formula, system, method, remark, electric quadrupole coupling constant C_Q of the O-17 nucleus [MHz]
amorphous Ga-Zn oxide (Ga:Zn = 5:1), "O atom (bonded to 2 Ga and 1 Zn; 3.51 Å from the defect) at an O vacancy (charge +2; the missing O was bonded to 2 Ga and 1 Zn; nearest metals Ga at 1.8 Å, Zn at 2.4 Å, Ga at 2.5 Å, Ga at 3.2 Å and Ga at 3.5 Å)", LAK on r2SCAN geometries, such values missed their lab check; a learned potential made the glass, -5.49
amorphous InZnO_x (In/Zn = 1/5), "O atom (bonded to 1 In and 3 Zn; 3.01 Å from the defect) at interstitial H (charge -1; as a hydroxyl; nearest metals Zn at 2.4 Å, Zn at 2.4 Å, Zn at 2.5 Å, Zn at 2.6 Å and Zn at 2.6 Å)", LAK on r2SCAN geometries, "such values missed their lab check; a learned potential made the glass; it may ionize in a larger cell; metals trap two of the electrons, and in HSE06 such forms are almost never as stable as charge +1; includes a lasting rearrangement of the glass", -2.20
amorphous InGaO_x (In/Ga = 3/1), "O atom (bonded to 4 In; 3.35 Å from the defect) at an O vacancy (charge +2; the missing O was bonded to 2 In and 1 Ga; nearest metals Ga at 2.1 Å, In at 2.5 Å, In at 2.7 Å, In at 3.1 Å and In at 3.2 Å)", HSE06 on r2SCAN geometries, "such values missed their lab check; a learned potential made the glass; the sign means little, as η is near 1", -1.28
amorphous InGaO_x (In/Ga = 2/1), "O atom (bonded to 1 In and 2 Ga; 2.85 Å from the defect) at interstitial H (charge -1; as H on metal; nearest metals In at 1.8 Å, In at 2.0 Å, In at 2.1 Å, Ga at 3.2 Å and In at 3.5 Å)", LAK on r2SCAN geometries, such values missed their lab check; a learned potential made the glass; usually not the lowest form at this charge, 4.36
amorphous Ga-Zn oxide (Ga:Zn = 1:2), "O atom (bonded to 3 Zn; 1.72 Å from the defect) at interstitial H (charge +1; as a hydroxyl; nearest metals Ga at 2.4 Å, Zn at 2.4 Å, Zn at 2.5 Å, Zn at 2.9 Å and Zn at 3.0 Å)", HSE06 on r2SCAN geometries, such values missed their lab check; a learned potential made the glass; includes a lasting rearrangement of the glass, 3.03
non-crystalline In–Ga–Zn oxide with [In]:[Ga]:[Zn] = 2:1:1, "O atom (bonded to 2 In and 1 Ga; 2.85 Å from the defect) at interstitial H (charge +1; as a hydroxyl; nearest metals Ga at 2.4 Å, Ga at 2.6 Å, Ga at 2.8 Å, In at 3.1 Å and Zn at 3.1 Å)", HSE06 on r2SCAN geometries, such values missed their lab check; a learned potential made the glass, 5.75
amorphous Ga-Zn oxide (Ga:Zn = 1:5), "O atom (bonded to 4 Zn; 3.03 Å from the defect) at an O vacancy (charge 0; the missing O was bonded to 1 Ga and 3 Zn; nearest metals Zn at 1.5 Å, Zn at 1.6 Å, Zn at 1.6 Å, Ga at 2.6 Å and Zn at 3.2 Å)", HSE06 on r2SCAN geometries, such values missed their lab check; a learned potential made the glass, -1.46
Ga₂O₃ with an amorphous structure, "O atom (bonded to 3 Ga; 3.22 Å from the defect) at an O vacancy holding one H (charge -1; as H on metal; the missing O was bonded to 3 Ga; nearest metals Ga at 1.7 Å, Ga at 1.7 Å, Ga at 2.0 Å, Ga at 3.3 Å and Ga at 3.3 Å)", HSE06 on r2SCAN geometries, such values missed their lab check; a learned potential made the glass; metals trap two of the electrons, 4.17